Computed values

## InGaZnO₄ with an amorphous structure, Zn atom (bonded to 4 O; 3.43 Å from the defect) at an O vacancy holding one H (charge +1; as H on metal; the missing O was bonded to 2 Ga and 1 Zn; nearest metals Zn at 2.2 Å, Ga at 2.2 Å, Ga at 2.4 Å, Zn at 2.8 Å and Ga at 3.2 Å)
r2SCAN results
remark: such values missed their lab check; a learned potential made the glass
electric quadrupole interaction constant C_Q(⁶⁷Zn): 20.1 MHz
asymmetry parameter of the nuclear quadrupole interaction: 0.41